{"compound": "V5Al4", "space_group": "I4/mmm", "system": "(110) surface, 18.4 Å film", "method": "DFT-LDA", "density of states N(E) averaged over approximately E_F ± 0.2 eV [states/eV per atom]": 0.685}
{"compound": "Mg3SnSe4", "space_group": "I-42m, no. 121", "system": "Cu-for-Sn substitution (Cu_Sn), 1/5 substitution", "method": "AM05", "remark": "doubtful: it includes the strain energy of another functional's geometry", "energy of substitution [eV]": 0.1}
{"compound": "Mg2Cd3S5", "space_group": "R3m", "system": "Cu substituting for Mg (site 1 of 2), 1 in 8", "method": "r2SCAN+D4", "total spin magnetic moment of the cell [μ_B]": 1, "maximum spin magnetic moment on a single atom [μ_B]": 0.455}
{"compound": "ordered Sn0.5Ge0.5SSe", "space_group": "P2_1/m, no. 11", "system": "2D slab, 3 layers thick", "method": "HSE06 hybrid DFT", "theoretical minimum direct band gap [eV]": 1.119, "direction-averaged hole mass m_h (harmonic mean) [mₑ]": 0.444}
{"compound": "KLi2NiO2", "space_group": "I4/mmm, no. 139", "method": "LDA+U", "remark": "doubtful: the average over energy may be far from the value at the Fermi level itself, and can even change the other way", "density of states N(E) averaged over approximately E_F ± 0.4 eV [states/eV per atom]": 0.430}
{"compound": "ordered Hf0.5Zr0.5Ge", "space_group": "Pmc2_1, no. 26", "method": "r2SCAN meta-GGA", "a-axis length [Å]": 3.910, "b [Å]": 5.370, "length of lattice vector c [Å]": 7.037}
{"compound": "B2 CsH", "system": "(110) surface plane, 7.9 Å thick", "method": "vdW-DF-C09", "remark": "doubtful", "theoretical minimum direct band gap [eV]": 2.617, "experimental value": "CsH (Fm-3m): band gap = 4.4 eV (at zero pressure)"}
{"compound": "CsCuZrSe3", "space_group": "Cmcm", "system": "neutral Zr-on-Cu antisite, 36-atom cell, from the pure elements", "method": "AM05", "remark": "doubtful: it includes the strain energy of another functional's geometry", "formation energy [eV]": -0.7}
{"compound": "Ba2BiTaO6", "space_group": "R-3, no. 148", "system": "Ge-for-Ta substitution (Ge_Ta), 1/4 substitution", "method": "GGA-PBEsol", "remark": "doubtful", "total spin magnetic moment of the cell [μ_B]": 0.970}
{"compound": "PbSi5Ge6", "space_group": "P3m1", "system": "neutral Ge vacancy (site 2 of 6), 36-atom cell", "method": "r2SCAN meta-GGA", "remark": "doubtful: the cell's symmetry or starting geometry may have kept it from a lower structure", "average displacement of first-nearest-neighbor atoms away from the defect site [Å]": -0.351, "largest displacement magnitude among host-lattice atoms [Å]": 0.425}
{"compound": "NiPS", "space_group": "Pca21", "system": "(010) surface, 11.0 Å film", "method": "BEEF-vdW", "remark": "doubtful: it includes the strain energy of another functional's geometry", "surface energy γ [J/m^2]": 0.3}
{"compound": "ordered In0.5Ga0.5S0.25Te0.75", "space_group": "R3m, no. 160", "system": "(11-20) surface plane, 10.4 Å thick", "method": "HISS", "density of states N(E) averaged over approximately E_F ± 0.2 eV [states/eV per atom]": 0.164}